Computed values

[PBEsol] Ta2O5 (Cmmm), started as P2/m: structural energy difference relative to the Cmmm form = 0.00 meV/atom
[PW91] BiTaO4 (I41/amd, no. 141): structural energy difference relative to the Cmmm form = -33.78 meV/atom
[WC] MnFe3 (P-6m2, no. 187) (remark: doubtful: it includes the strain energy of another functional's geometry): structural energy difference relative to the Cmmm form = -80.17 meV/atom
[r2SCAN] CoAg (R-3m) (remark: doubtful: it includes the strain energy of another functional's geometry): structural energy difference relative to the Cmmm form = -32.16 meV/atom
[SevenNet-0 (machine-learned potential)] Nb2O5 (Pmmn): structural energy difference relative to the Cmmm form = -20.20 meV/atom
[PBE+D2] VSi (Pnma, no. 62) (remark: doubtful: it includes the strain energy of another functional's geometry): structural energy difference relative to the Cmmm form = -138.9 meV/atom
[LDA] CoFe (R-3m, no. 166) (remark: doubtful: it includes the strain energy of another functional's geometry): structural energy difference relative to the Cmmm form = 66.27 meV/atom
[PET-OMAD-S (machine-learned potential)] CdIn (P-6m2, no. 187): structural energy difference relative to the Cmmm form = 22.02 meV/atom